[r2SCAN] one oxygen atom introduced into the amorphous Al60Ti40 structure, in one cell, at the most stable site, with nearby atoms Ti 1.95, Ti 1.99, Ti 2.08, Ti 2.14, Ti 2.20 Å away (remark: a learned potential made the glass): rough partial volume of O = 2.9 Å³, change in the cell's magnetic moment on adding O = -2.17 μB, largest displacement of a host atom (one of Al) = 0.42 Å